Simulation summary

## α-cristobalite SiO2(101) with single silanols (one OH per surface Si) at 4.9 per nm², reaction O-H* + SiMe2(NMe2)2 → O-SiMe(NMe2)2* + CH4 (first ligand exchange), slab model with a 1.63 nm² lateral cell
RPBE//r2SCAN+rVV10 results
remark: r2SCAN+rVV10 missed its lab check on barriers
activation energy from the adsorbed state: 2.13 eV
transition-state energy relative to the separated reactants: 2.18 eV
reverse activation barrier measured from the adsorbed final state: 2.93 eV
energetic span δE, max(E_j − E_i) with state j after state i, desorption included: 2.18 eV

## gaseous AlMe(nPr), name: methyl(propyl)aluminium
binary-encounter-Bethe (BEB) theory on Hartree-Fock orbitals with an ωB97M-V threshold results
remark: not checked against measurements
total electron ionization cross section at 8 eV: 0.368 Å²
total electron ionization cross section at 10 eV: 0.879 Å²
total electron ionization cross section at 12 eV: 1.52 Å²
total electron ionization cross section at 15 eV: 2.98 Å²
total electron ionization cross section at 20 eV: 6.41 Å²
total electron ionization cross section at 30 eV: 11.0 Å²

## surface reaction CH3CH(CH2)NCHCNCCH2(a) → CH3CH(CH2)NCHCNC(a) + CH2(a) over Ni-terminated Ni2Si(100) (δ phase, axes b < a < c)
r2SCAN+rVV10//rev-vdW-DF2 results
remark: the same calculation in rev-vdW-DF2 missed its lab check
E_a from the adsorbed reactant: 1.27 eV

## SrPtIn4 intermetallic (space group Cmcm, No. 63), crystal structure from r2SCAN, cell edges a, c, b in order of increasing length
LAK + Boltzmann transport with a constant mean free path results
remark: not checked against measurements
three-axis average of the transverse orbital MR at a field-mean free path product of 100 T nm: 3.3 %
three-axis average of the transverse orbital MR at a field-mean free path product of 1000 T nm: 62 %
longitudinal Lorentz-force magnetoresistance Δρ/ρ_0 (three-axis mean, B × mean free path = 100 T nm): 1.1 %
longitudinal Lorentz-force magnetoresistance Δρ/ρ_0 (three-axis mean, B × mean free path = 1000 T nm): 18 %

## P21/c monoclinic phase of ZrO2 with In dopants on 12.5% of cation sites and Nb co-dopants on 12.5%, cell and ions relaxed to zero stress, single Zr24In4Nb4O64 SQS cell
HSE06 results
remark: not checked against measurements
shortest pseudocubic lattice parameter: 5.136 Å
middle pseudocubic lattice parameter: 5.171 Å
longest cell edge in the pseudocubic setting: 5.335 Å

## β-Si3N4(0001) with 6.0 NH2 and 6.0 NH per nm², surface N atom (bonded to 2 H and Si, and to N of the adsorbate; level with the adsorbate-free surface's top heavy atom) beside intact adsorbed NH, coverage 0.67 per nm²
PBEsol ΔSCF on r2SCAN+rVV10 geometries results
remark: its lab check passed, but had no case like this; at best metastable, as a reacted form is lower
nitrogen 1s ionisation energy referred to the adsorbate-free surface's vacuum level after calibration against a single measured line: 405.22 eV
binding energy offset of the nitrogen 1s photoemission peak from the substrate's own peak: 4.67 eV

## Ti-for-S substitution in a freestanding 2H-phase WS2 monolayer
rev-vdW-DF2 results
remark: such values missed their lab check
ε(0/+) − E_v: 0.12 eV
E_c − ε(0/+): 1.74 eV
Fermi-level position of the +1/0 charge-state transition, with the vacuum level as zero: -5.81 eV
ε(−/0) − E_v: 2.03 eV
E_c − ε(−/0): -0.17 eV
Fermi-level position of the 0/-1 charge-state transition, with the vacuum level as zero: -3.89 eV

## adsorbate-free Si(001)-(2×1), reaction SiH2Cl2(g) → SiHCl2* + H* (dissociative adsorption; SiHCl2 goes to the Ge atom and H to the Si atom) at the two atoms of one dimer (bare Si and bare Ge), slab model with a 2.36 nm² lateral cell
transition-state theory on rev-vdW-DF2//r2SCAN+rVV10 results
remark: r2SCAN+rVV10 missed its lab check on barriers
log10(k/s⁻¹) from the adsorbed state at 800 °C: 9.8
log10(k/s⁻¹) from the adsorbed state at 1000 °C: 10.1

## tetragonal P42/nmc phase of Hf0.5Zr0.5O2 with Al (6.25% of cation sites) and Sc (6.25% of cation sites), charge-balanced by vacancies on 3.12% of the O sublattice, cell and ions relaxed to zero stress, single Hf14Zr14Al2Sc2O62 SQS cell
PBEsol results
remark: the same calculation in r2SCAN+rVV10 missed its lab check; a more distorted form of the stress-free polar phase is lower; the tetragonal cell is distorted, and is tetragonal only on average
relative energy with respect to the ferroelectric Pca2_1 phase: -25.7 meV per formula unit

## polar Pca2₁ phase of ZrO2 with 3.12 cat.% Ba and compensating vacancies on 1.56% of O sites, coherently strained (111) film, +3% biaxial, disorder represented by one Zr31BaO63 quasirandom cell, single ferroelectric domain, 1-axis long, 3-axis parallel to the fluorite-referenced polarization
r2SCAN+rVV10 results
remark: not checked against measurements
elastic stiffness C11: 218 GPa
elastic stiffness C22: 323 GPa
elastic stiffness C33: 332 GPa
elastic stiffness C23: 93 GPa
elastic stiffness C13: 48 GPa
elastic stiffness C12: 68 GPa

## aqueous-phase ligand substitution ([Cu(H2O)4]⁺ + C4H13N3 → [Cu(C4H13N3)(H2O)]⁺ + 3 H2O), ligand, in any protonation state: diethylenetriamine
ωB97M-V/SMD//B3LYP-D4 with 12 explicit outer waters plus a DLPNO-CCSD(T) correction found without them results
remark: the same calculation in ωB97M-V/SMD missed its lab check; the method's mean absolute error on like measurements is 2.3 log units
base-10 logarithm of the binding constant K at 25 °C: 11.7

## bare (111)-oriented copper surface, C atom (bonded to 2 H and 2 C; one of 2 alike) of intact adsorbed BuNH2, 1.14 nm⁻² coverage
r2SCAN+rVV10 results
C–H bond length: 1.10 Å
carbon–carbon bond length: 1.52 Å
height above the topmost non-hydrogen atom of the adsorbate-free surface: 3.6 Å

## gaseous AlBr3(C2H4)⁺, doublet, cation of: tribromo(ethylene)aluminium
ωB97X-D3(BJ) results
Hirshfeld charge on Al: 0.43 e
minimum Hirshfeld charge on a single Br atom: -0.07 e
Hirshfeld charge of the most positive bromine atom: 0.12 e
Hirshfeld charge on the C2H4 ligand: 0.39 e
unpaired spin population on aluminum from Hirshfeld analysis: 0.01
minimum Hirshfeld spin population on any Br atom: 0.00

## Nb5Pd4As4 (space group I4/m), r2SCAN structure
r2SCAN + Boltzmann transport with a constant relaxation time results
remark: this method missed its lab check on Hall coefficients for a constant mean free path
ordinary Hall effect (OHE) coefficient in a weak a-axis magnetic field at 295 K (negative for electrons): 1.48 ×10⁻¹⁰ m³/C
low-field ordinary Hall coefficient R_H at 295 K for B ∥ c: 13.3 ×10⁻¹⁰ m³/C
direction-averaged ordinary low-field Hall coefficient R_H at 295 K (negative for electrons): 5.41 ×10⁻¹⁰ m³/C

## rhodium silicide (Rh2Si) (space group Pnma, No. 62), (111) surface plane, outer planes as cut: Si/Rh/Rh/Si at depths of 0.0/0.1/0.3/0.4 Å, axes: 5.5 × 3.9 × 7.4 Å
optB88-vdW//rev-vdW-DF2 results
remark: not checked against measurements
surface energy γ (at mid-range chemical potentials): 2.33 J/m^2

## gas-phase reaction MoCl4(PMe3)2 → MoCl3(PMe3)2 + Cl
r2SCAN-D4//PBE0-D3(BJ) results
enthalpy of bond dissociation at 298 K: 327.6 kJ/mol

## reaction of adsorbed Si2H6 with adsorbed Cl to form adsorbed SiH3SiH2 and adsorbed HCl on the Si-terminated (111) facet of CoSi2
harmonic transition-state theory on RPBE//rev-vdW-DF2 results
remark: an adsorbed state has a lower form, perhaps behind a barrier; a lower minimum lies just before the saddle; DFT didn't follow the whole path
common logarithm of the rate constant of the forward reaction in s⁻¹ per site, at 200 °C and unit coverages: 2.6
common logarithm of the rate constant of the forward reaction in s⁻¹ per site, at 300 °C and unit coverages: 4.2
common logarithm of the rate constant of the forward reaction in s⁻¹ per site, at 400 °C and unit coverages: 5.3

## (2×1)-reconstructed Si(100) carrying one H on every dimer atom, etch step (*Si)2SiCl2 + Cl(g) → (*Si)SiCl3 + *Si• (Cl• breaking the Si-Si back bond; once the site has reacted with 1 HCl), periodic surface cell, 1.18 nm² in area
HSE06-D3(BJ)//r2SCAN+rVV10 with a ωB97M-V cluster correction results
remark: not checked against measurements; the path was followed in a higher electronic state; without the halogen atom's spin-orbit coupling
reaction energy referenced to the separated reactants: -1.89 eV

## thermal ALD of Ru on Ru(10-15) from Ru(acac)2(CO)2, then O2, doses: 10 Pa for 2 s then 100 Pa for 10 s, with 5 s purges, acac: acetylacetonate
a mean-field microkinetic model on optB88-vdW//rev-vdW-DF2 (worse than guessing on published processes) results
remark: this model missed its lab check; every site acts as a step edge in the model; the precursor already loosens a ligand as it lands; the model has no sink for the precursor's carbon, so any that stays limits growth; no sign that the precursor is stable; saturation is unsure, as dense layers rebuild the surface
upper bound of the ALD temperature window, 50–400 °C scan: 400 °C

## wurtzite-type Ga0.75Sc0.25N with aluminum substituted on 16.7% of the cation sites, cell and ions relaxed to zero stress, single Ga28Sc12Al8N48 SQS cell
r2SCAN+rVV10 results
remark: this method missed its lab check
electronic dielectric constant in the basal plane: 5.46
high-frequency relative permittivity ε_∞ along c: 5.62

## second transition state in the aqueous cleavage of the Si-Si bond of SiH(OH)-Si on an edge of a ten-atom cage cut from silicon and capped with H, as on a (100) face (a cluster model of silicon) by OH⁻, 3 further explicit waters, etchant at 1 mol/L, associative path; at this point: Si-Si breaks
ωB97M-V/SMD//B3LYP-D4 results
Si–Si(leaving group) Wiberg bond index: 0.75
q_IAO(central Si): 0.94 e
intrinsic atomic orbital (IAO) charge of the departing silicon: -0.13 e

## CH3Br(a) → CH3(a) + Br(a) on the Si-terminated (10-12) face of TaSi2
rev-vdW-DF2 results
C-Br separation at the saddle point for the dissociating bond: 2.63 Å
rigid-slab imaginary frequency at the first-order saddle point, given as a positive number: 306 1/cm
net QTAIM charge on the adsorbate in the transition state: -0.39 e
zero-point energy correction to the forward activation energy: -0.09 eV

## LiF(100), reaction Li* + F* + Sn(acac)2(g) → Li(acac)* + SnF(acac)(g) at a top Li atom (originally bonded to 5 F), periodic surface cell, 1.18 nm² in area
rev-vdW-DF2//r2SCAN+rVV10 results
remark: not checked against measurements
ligand uptake energy (negative = exothermic): 0.79 eV

## Ta solute atom at the [001] symmetric tilt Σ5 (210) grain boundary in face-centred cubic Rh, preferred segregation site, areal solute density 1/0.81 nm⁻²
r2SCAN results
d_min(Ta-Rh) at the Ta solute: 2.60 Å
Bader charge of solute Ta: 1.62 e
Voronoi cell volume of the Ta solute: 14.0 Å^3

## net reaction MoF6(gas) + 6 Al(CH3)3(gas) → Mo(solid) + 6 Al(CH3)2F(gas) + 3 C2H6(gas)
r2SCAN+rVV10//rev-vdW-DF2 results
remark: this method missed its lab check, putting depositions too far uphill
ZPE-uncorrected reaction energy (electronic energies only): -9.08 eV
ΔG_rxn (200 °C, each gas at 1 bar): -9.87 eV
ΔG_rxn (300 °C, each gas at 1 bar): -10.08 eV
ΔG_rxn (400 °C, each gas at 1 bar): -10.28 eV

## gaseous OMCTS⁺, doublet, cation of: octamethylcyclotetrasiloxane
ωB97X-D3(BJ) results
zero-point vibrational energy (ZPVE): 8.664 eV

## glassy InGaZnO4, 11 O atoms (those within 4 Å of the defect) at interstitial H (charge -1; as H on metal; nearest metals Zn at 1.6 Å, Zn at 1.8 Å, Ga at 2.6 Å, Zn at 2.7 Å and In at 3.2 Å)
r2SCAN results
remark: not checked against measurements; a learned potential made the glass; usually not the lowest form at this charge; without the cell's charged background, about 0.2 eV higher per unit of positive charge
mean O 1s binding energy shift in the initial-state approximation, relative to the same atoms without the defect: -0.12 eV

## GaN:Mg (P6_3mc, N_Mg = 6.1×10²⁰ cm⁻³, substitutional on 1.39% of the Ga sublattice), periodically repeated neutral dopants, lattice constants fixed at the undoped r2SCAN values, no SOC
r2SCAN results
remark: not checked against measurements
number of free holes per dopant atom: 1

## Ni3Ga intermetallic (space group Pm-3m, No. 221), slip by 1/6[11-2] on the (111) plane, interplanar spacing 2.04 Å at the slip plane
r2SCAN results
length of the slip vector, b: 1.443 Å

## the gas-phase oxidative addition PtCl2(CO) + SiH4 → PtH(SiH3)Cl2(CO)
r2SCAN-D4//ωB97X-D3(BJ) results
remark: the same calculation in ωB97M-V missed its lab check on activation energies; part of the path wasn't followed, so the barrier may be higher
298 K enthalpy of the transition structure for elementary step 2 of 2 on the singlet PES relative to infinitely separated reactants: -88.5 kJ/mol

## Si–N bond cleavage by H2O, aided by H2PO4⁻(aq), in the Si(NH2)3-NH2 cluster model of silicon nitride, extra explicit waters: 3, etchant: 1 M, mechanism: associative
PBE0-D3(BJ)/SMD//B3LYP-D4 results
remark: this method missed its lab check
Gibbs free energy of the third intermediate (adduct) relative to the separated reactants at 25 °C: 7.8 kJ/mol
ΔG(INT4) vs. separated reactants (adduct, 25 °C): 8.7 kJ/mol
Gibbs free energy of the fifth intermediate (adduct) relative to the separated reactants at 25 °C: -10.3 kJ/mol
INT6 adduct free energy at 25 °C referenced to infinitely separated reactants: -58.7 kJ/mol
Gibbs energy of the sixth transition state relative to the separated reactants (Si-O breaks and H transfer, 25 °C): 2.6 kJ/mol
ΔG(INT7) vs. separated reactants (adduct, 25 °C): -58.0 kJ/mol

## monoclinic P21/c phase of ZrO2 with 6.25% substitutional Mo on the cation sublattice, compensated by vacancies on 3.12% of the same sublattice, cell and ions relaxed to zero stress, single Zr29Mo2O64 SQS cell
r2SCAN results
remark: not checked against measurements
calculated band gap (counting any defect levels): 2.25 eV